Crystal & Symmetry & Case & Functional & Remark & Smallest-magnitude principal value of the ⁹³Nb hyperfine tensor [MHz] & Intermediate-magnitude principal value of the ⁹³Nb hyperfine tensor [MHz] & Largest-magnitude ⁹³Nb A-tensor eigenvalue [MHz] & Core-polarization contribution to the ⁹³Nb isotropic hyperfine coupling constant [MHz] \\
\hline
monoclinic HfO2 & #14 & Ba replacing Hf complexed with Nb replacing Hf (BaHf–NbHf), charge -2, spin 1/2, about C1 symmetry, nucleus: Nb with 7 O at 1.92 to 2.38 Å, part of the defect and with the most spin & hybrid DFT (HSE06) & transition-metal guests' couplings missed their lab check; much of the isotropic part may be the PAW potential's error; the PAW potential put a test molecule's isotropic part far off; the orbital term is left out, and may be large & -136 & -190 & -467 & -47.4 \\